{"formula": "epsilon-tantalum nitride", "sg": "P-62m", "case": "(10-10)-oriented surface, t_film = 12.0 Å", "xc": "PBEsol", "specific surface energy [J m-2]": 3.00}
{"formula": "ordered Cd0.5Mg0.5Cl2", "sg": "C2/m", "case": "ultrathin sheet, layer number N = 1", "xc": "PBEsol+D3(BJ)", "electron affinity (EA) [eV]": 3.68}